Relaxed structures from a DFT study of SiMe3(NMe2) adsorbed on fluorinated monoclinic ZrO2(001), with 7.5 bridging F per nm²

They can include metastable forms and reference structures, such as a clean host or a free molecule. Learned potentials proposed many of the starting structures, and made any amorphous part.

A slab (C5F16H15NO56SiZr32), relaxed in r2SCAN+rVV10 with the first 28 atoms held:
126
Lattice="10.2553 0 0 0 10.4642 0 0 0 31" pbc="T T F"
F 4.083 1.177 5
F 9.21 1.177 5.001
F 4.082 6.41 5.001
F 9.21 6.41 5
O 4.286 3.775 5.25
O 9.414 3.775 5.249
O 4.287 9.007 5.25
O 9.413 9.007 5.25
F 1.43 0.992 5.605
F 6.557 0.99 5.606
F 1.429 6.222 5.605
F 6.558 6.223 5.606
Zr 3.063 4.962 6.159
Zr 8.192 4.962 6.159
Zr 3.063 10.194 6.159
Zr 8.191 10.194 6.16
Zr 0.015 2.413 6.381
Zr 5.142 2.413 6.381
Zr 0.015 7.645 6.381
Zr 5.143 7.645 6.382
O 1.687 3.578 6.772
O 6.816 3.578 6.772
O 1.687 8.81 6.772
O 6.815 8.811 6.773
O 3.662 1.249 7.48
O 8.789 1.249 7.48
O 3.662 6.481 7.479
O 8.79 6.48 7.48
O 4.071 3.919 7.795
O 9.2 3.919 7.793
O 4.068 9.153 7.803
O 9.203 9.151 7.794
O 0.894 1.6 8.279
O 6.016 1.602 8.283
O 0.89 6.835 8.276
O 6.02 6.831 8.279
Zr 2.496 2.8 8.704
Zr 7.621 2.798 8.699
Zr 2.486 8.039 8.71
Zr 7.622 8.033 8.7
Zr 4.762 0.23 9.138
Zr 9.908 0.223 9.137
Zr 4.763 5.461 9.131
Zr 9.89 5.461 9.129
O 1.288 4.246 9.487
O 6.408 4.239 9.496
O 1.299 9.482 9.508
O 6.418 9.483 9.485
O 3.195 1.331 10.096
O 8.329 1.333 10.086
O 3.196 6.569 10.086
O 8.322 6.564 10.085
O 3.652 3.873 10.388
O 8.772 3.886 10.38
O 3.658 9.124 10.413
O 8.787 9.112 10.379
O 0.435 0.966 10.997
O 5.555 0.961 11.003
O 0.439 6.21 10.973
O 5.551 6.195 10.988
Zr 2.092 4.993 11.33
Zr 7.202 4.982 11.338
Zr 7.216 10.216 11.332
Zr 2.112 10.24 11.387
Zr 4.338 2.405 11.793
Zr 9.47 2.418 11.758
Zr 4.356 7.664 11.779
Zr 9.491 7.653 11.761
O 0.823 3.621 12.164
O 5.962 3.592 12.197
O 0.866 8.824 12.178
O 6.003 8.799 12.152
O 2.765 1.328 12.713
O 7.872 1.299 12.686
O 2.767 6.545 12.688
O 7.906 6.527 12.682
O 3.192 3.989 12.972
O 8.321 3.968 12.98
O 8.343 9.204 12.969
O 3.223 9.237 13.054
O 10.235 1.684 13.687
O 0.017 6.889 13.708
O 5.158 6.874 13.703
O 5.112 1.676 13.788
Zr 1.68 2.809 14.046
Zr 6.829 2.792 14.079
Zr 1.716 8.021 14.063
Zr 6.856 8.004 14.052
Zr 8.906 0.267 14.303
Zr 3.783 5.496 14.311
Zr 8.908 5.489 14.315
Zr 3.777 0.291 14.533
F 5.449 4.274 14.843
F 5.451 9.409 14.762
F 0.301 9.484 14.805
F 0.307 4.261 14.85
O 2.368 1.431 15.238
O 7.688 1.44 15.246
O 2.564 6.666 15.246
O 7.687 6.664 15.245
F 2.789 4.013 15.455
F 7.904 4.02 15.467
F 2.699 9.218 15.515
F 7.922 9.251 15.452
H 5.321 2.359 16.482
H 6.481 0.278 16.718
H 1.019 10.393 16.91
N 4.393 0.52 16.986
H 3.642 2.509 17.008
C 4.575 1.98 17.182
H 5.63 9.263 17.177
C 5.686 10.336 17.338
H 3.325 7.997 17.417
H 1.304 1.494 17.683
C 1.402 0.414 17.805
H 4.948 2.2 18.187
Si 3.152 10.375 18.188
H 5.94 0.059 18.388
C 3.325 8.527 18.369
H 0.787 0.115 18.66
H 2.471 8.161 18.946
H 4.227 8.261 18.925
C 3.555 0.682 19.851
H 3.309 1.744 19.891
H 4.596 0.562 20.159
H 2.94 0.18 20.603

A slab (C5F16H15NO56SiZr32), relaxed in r2SCAN+rVV10 with the first 28 atoms held:
126
Lattice="10.2553 0 0 0 10.4642 0 0 0 31" pbc="T T F"
F 4.083 1.177 5
F 9.21 1.177 5.001
F 4.082 6.41 5.001
F 9.21 6.41 5
O 4.286 3.775 5.25
O 9.414 3.775 5.249
O 4.287 9.007 5.25
O 9.413 9.007 5.25
F 1.43 0.992 5.605
F 6.557 0.99 5.606
F 1.429 6.222 5.605
F 6.558 6.223 5.606
Zr 3.063 4.962 6.159
Zr 8.192 4.962 6.159
Zr 3.063 10.194 6.159
Zr 8.191 10.194 6.16
Zr 0.015 2.413 6.381
Zr 5.142 2.413 6.381
Zr 0.015 7.645 6.381
Zr 5.143 7.645 6.382
O 1.687 3.578 6.772
O 6.816 3.578 6.772
O 1.687 8.81 6.772
O 6.815 8.811 6.773
O 3.662 1.249 7.48
O 8.789 1.249 7.48
O 3.662 6.481 7.479
O 8.79 6.48 7.48
O 4.075 3.919 7.794
O 9.197 3.921 7.802
O 4.071 9.152 7.793
O 9.2 9.151 7.794
O 0.891 1.6 8.282
O 6.017 1.603 8.277
O 0.887 6.836 8.285
O 6.021 6.832 8.28
Zr 2.495 2.801 8.701
Zr 7.614 2.806 8.709
Zr 2.493 8.031 8.699
Zr 7.625 8.032 8.704
Zr 4.762 0.229 9.13
Zr 9.891 0.228 9.133
Zr 4.78 5.455 9.137
Zr 9.89 5.461 9.138
O 6.426 4.248 9.509
O 1.293 4.255 9.481
O 1.282 9.472 9.496
O 6.416 9.479 9.487
O 3.193 1.332 10.086
O 8.323 1.337 10.086
O 3.201 6.564 10.085
O 8.322 6.563 10.097
O 3.661 3.879 10.38
O 8.786 3.89 10.409
O 3.645 9.118 10.38
O 8.78 9.104 10.386
O 0.418 0.955 10.996
O 5.566 0.976 10.975
O 0.424 6.187 11.007
O 5.561 6.196 10.997
Zr 2.089 4.982 11.332
Zr 2.077 10.214 11.341
Zr 7.221 10.226 11.327
Zr 7.239 5.006 11.386
Zr 4.365 2.421 11.764
Zr 9.484 2.435 11.777
Zr 4.339 7.649 11.756
Zr 9.47 7.639 11.793
O 0.885 3.553 12.142
O 5.994 3.591 12.183
O 0.842 8.816 12.197
O 5.952 8.851 12.162
O 2.779 1.293 12.685
O 7.896 1.317 12.688
O 2.742 6.527 12.685
O 7.893 6.566 12.714
O 3.219 3.968 12.971
O 8.349 4.012 13.042
O 3.195 9.199 12.983
O 8.319 9.225 12.963
O 0.018 1.661 13.717
O 5.144 1.661 13.714
O 5.102 6.919 13.676
O 10.226 6.928 13.798
Zr 6.805 8.035 14.037
Zr 1.728 2.771 14.054
Zr 6.858 2.779 14.067
Zr 1.705 8.015 14.083
Zr 3.783 0.255 14.319
Zr 8.912 0.258 14.308
Zr 3.793 5.488 14.3
Zr 8.887 5.531 14.532
F 0.359 4.234 14.727
F 5.471 4.264 14.815
F 0.344 9.524 14.833
F 5.453 9.495 14.851
O 2.554 1.423 15.244
O 7.662 1.389 15.242
O 7.424 6.614 15.23
O 2.582 6.657 15.241
F 7.966 9.195 15.444
F 7.939 3.923 15.508
F 2.811 4.007 15.459
F 2.792 9.238 15.472
H 9.597 7.941 16.543
H 0.903 7.058 16.596
H 1.02 4.79 16.816
N 9.457 5.866 16.969
C 10.172 7.168 17.048
H 6.182 4.733 17.056
H 6.498 7.736 17.274
H 9.895 3.835 17.392
C 0.132 4.808 17.444
H 7.228 3.62 17.935
C 6.784 4.616 17.954
Si 8.038 5.975 18.14
H 0.083 7.48 18.087
C 7.189 7.636 18.108
H 7.871 8.486 18.077
H 0.452 4.992 18.474
H 6.125 4.674 18.826
H 6.613 7.714 19.035
C 8.762 5.797 19.866
H 9.09 4.779 20.084
H 9.596 6.47 20.074
H 7.969 6.04 20.578

A slab (C5F16H15NO56SiZr32), relaxed in r2SCAN+rVV10 with the first 28 atoms held:
126
Lattice="10.2553 0 0 0 10.4642 0 0 0 31" pbc="T T F"
F 4.083 1.177 5
F 9.21 1.177 5.001
F 4.082 6.41 5.001
F 9.21 6.41 5
O 4.286 3.775 5.25
O 9.414 3.775 5.249
O 4.287 9.007 5.25
O 9.413 9.007 5.25
F 1.43 0.992 5.605
F 6.557 0.99 5.606
F 1.429 6.222 5.605
F 6.558 6.223 5.606
Zr 3.063 4.962 6.159
Zr 8.192 4.962 6.159
Zr 3.063 10.194 6.159
Zr 8.191 10.194 6.16
Zr 0.015 2.413 6.381
Zr 5.142 2.413 6.381
Zr 0.015 7.645 6.381
Zr 5.143 7.645 6.382
O 1.687 3.578 6.772
O 6.816 3.578 6.772
O 1.687 8.81 6.772
O 6.815 8.811 6.773
O 3.662 1.249 7.48
O 8.789 1.249 7.48
O 3.662 6.481 7.479
O 8.79 6.48 7.48
O 4.072 3.919 7.795
O 9.2 3.919 7.793
O 9.202 9.149 7.795
O 4.068 9.153 7.804
O 0.896 1.598 8.275
O 6.016 1.601 8.284
O 0.891 6.834 8.274
O 6.021 6.83 8.28
Zr 2.496 2.799 8.704
Zr 7.621 2.8 8.699
Zr 2.486 8.037 8.71
Zr 7.622 8.034 8.702
Zr 4.762 0.23 9.139
Zr 9.908 0.224 9.135
Zr 4.764 5.46 9.133
Zr 9.891 5.462 9.129
O 1.289 4.248 9.486
O 6.406 4.236 9.501
O 1.298 9.478 9.509
O 6.415 9.479 9.49
O 3.197 1.331 10.094
O 8.33 1.334 10.084
O 3.198 6.569 10.085
O 8.322 6.566 10.088
O 3.654 3.873 10.39
O 8.772 3.89 10.379
O 3.657 9.123 10.415
O 8.786 9.115 10.384
O 0.442 0.972 10.983
O 5.556 0.962 11.006
O 0.442 6.216 10.97
O 5.551 6.194 10.994
Zr 2.093 4.996 11.329
Zr 7.204 4.981 11.343
Zr 7.214 10.213 11.338
Zr 2.111 10.24 11.383
Zr 4.347 2.41 11.794
Zr 9.469 2.416 11.751
Zr 4.359 7.665 11.782
Zr 9.485 7.652 11.763
O 0.825 3.625 12.159
O 5.966 3.595 12.209
O 0.856 8.835 12.187
O 6 8.802 12.166
O 2.78 1.33 12.707
O 7.874 1.29 12.681
O 2.774 6.548 12.687
O 7.899 6.523 12.687
O 3.193 3.993 12.971
O 8.327 3.962 12.984
O 8.341 9.19 12.98
O 3.219 9.239 13.051
O -0.001 1.669 13.645
O 0.022 6.881 13.695
O 5.15 6.888 13.724
O 5.109 1.688 13.814
Zr 1.679 2.808 14.035
Zr 6.84 2.789 14.091
Zr 1.717 8.009 14.059
Zr 6.846 8.019 14.077
Zr 8.941 0.259 14.292
Zr 3.785 5.484 14.32
Zr 8.911 5.493 14.314
Zr 3.755 0.291 14.522
F 0.31 4.253 14.846
F 0.31 9.464 14.837
F 5.475 9.486 14.768
F 5.447 4.263 14.864
O 2.301 1.382 15.209
O 7.797 1.488 15.232
O 2.53 6.626 15.238
O 7.722 6.696 15.25
F 2.817 3.968 15.456
F 7.889 4.053 15.474
F 2.728 9.181 15.507
F 7.899 9.295 15.472
H 4.551 7.69 16.308
H 5.679 1.989 16.599
H 6.387 0.368 16.701
H 6.116 8.181 17.029
N 4.294 0.472 17.062
C 5.656 1.039 17.141
H 3.47 2.419 17.192
C 5.062 7.973 17.227
H 2.352 1.131 17.624
H 1.76 9.146 17.626
C 3.384 1.459 17.701
H 5.027 7.121 17.913
Si 4.209 9.408 18.053
H 5.944 1.267 18.174
C 2.432 9.033 18.474
H 3.649 1.6 18.756
H 2.365 7.996 18.815
H 2.077 9.669 19.289
H 6.203 9.76 19.531
C 5.121 9.705 19.664
H 4.797 0.14 20.193
H 4.919 8.856 20.323

A slab (C5F16H15NO56SiZr32), relaxed in r2SCAN+rVV10 with the first 28 atoms held:
126
Lattice="10.2553 0 0 0 10.4642 0 0 0 31" pbc="T T F"
F 4.083 1.177 5
F 9.21 1.177 5.001
F 4.082 6.41 5.001
F 9.21 6.41 5
O 4.286 3.775 5.25
O 9.414 3.775 5.249
O 4.287 9.007 5.25
O 9.413 9.007 5.25
F 1.43 0.992 5.605
F 6.557 0.99 5.606
F 1.429 6.222 5.605
F 6.558 6.223 5.606
Zr 3.063 4.962 6.159
Zr 8.192 4.962 6.159
Zr 3.063 10.194 6.159
Zr 8.191 10.194 6.16
Zr 0.015 2.413 6.381
Zr 5.142 2.413 6.381
Zr 0.015 7.645 6.381
Zr 5.143 7.645 6.382
O 1.687 3.578 6.772
O 6.816 3.578 6.772
O 1.687 8.81 6.772
O 6.815 8.811 6.773
O 3.662 1.249 7.48
O 8.789 1.249 7.48
O 3.662 6.481 7.479
O 8.79 6.48 7.48
O 4.072 3.919 7.793
O 9.2 3.919 7.794
O 4.076 9.152 7.792
O 9.197 9.153 7.8
O 0.884 1.609 8.29
O 6.021 1.601 8.281
O 0.887 6.84 8.287
O 6.017 6.835 8.279
Zr 2.495 2.799 8.701
Zr 7.625 2.799 8.703
Zr 2.496 8.035 8.7
Zr 7.615 8.038 8.708
Zr 4.778 0.224 9.137
Zr 9.89 0.228 9.14
Zr 4.762 5.46 9.13
Zr 9.892 5.459 9.133
O 6.417 4.245 9.487
O 1.293 4.252 9.483
O 1.297 9.494 9.475
O 6.426 9.484 9.504
O 3.2 1.333 10.089
O 8.319 1.332 10.103
O 3.193 6.564 10.086
O 8.324 6.569 10.084
O 3.652 3.882 10.383
O 8.783 3.87 10.385
O 3.661 9.11 10.375
O 8.785 9.123 10.4
O 0.414 0.94 11.015
O 5.56 0.964 11.001
O 0.411 6.171 11.008
O 5.563 6.202 10.976
Zr 2.077 4.973 11.341
Zr 7.22 4.988 11.327
Zr 2.095 10.22 11.33
Zr 7.237 10.237 11.378
Zr 4.348 2.422 11.768
Zr 9.47 2.407 11.794
Zr 4.354 7.648 11.758
Zr 9.485 7.671 11.772
O 0.891 8.785 12.128
O 0.87 3.538 12.156
O 5.963 3.611 12.171
O 5.988 8.821 12.169
O 2.753 1.299 12.695
O 7.893 1.318 12.736
O 2.768 6.524 12.684
O 7.888 6.547 12.68
O 3.199 3.969 12.986
O 8.326 3.989 12.966
O 3.218 9.204 12.964
O 8.352 9.243 13.025
O 5.122 1.685 13.706
O 5.128 6.894 13.706
O 10.247 6.946 13.716
O 10.226 1.708 13.806
Zr 1.728 8.007 14.047
Zr 6.831 8.017 14.049
Zr 1.71 2.777 14.09
Zr 6.827 2.801 14.063
Zr 3.786 0.258 14.308
Zr 3.776 5.485 14.323
Zr 8.901 5.519 14.296
Zr 8.897 0.281 14.504
F 0.418 4.409 14.673
F 0.363 9.491 14.726
F 5.472 4.277 14.844
F 5.436 9.485 14.814
O 2.54 6.652 15.24
O 7.66 6.658 15.239
O 2.562 1.415 15.254
O 7.539 1.434 15.28
F 2.812 9.23 15.449
F 2.82 3.995 15.478
F 7.992 4.003 15.451
F 7.835 9.209 15.46
H 10.019 2.94 16.206
H 1.347 0.075 17.03
H 0.558 8.963 17.019
H 1.271 2.524 17.073
C 0.24 2.864 17.183
N 9.499 0.121 17.33
H 7.165 2.212 17.49
C 0.564 9.943 17.497
H 0.264 3.872 17.603
H 8.568 8.696 17.556
H 7.487 10.074 17.758
C 8.49 9.704 17.961
Si 9.482 1.697 18.198
C 7.731 2.286 18.418
H 0.806 9.787 18.555
H 7.744 3.336 18.722
H 8.64 9.645 19.048
H 7.21 1.723 19.195
H 1.081 1.334 19.843
C 0.006 1.512 19.892
H 10.111 2.446 20.441
H 9.812 0.715 20.489
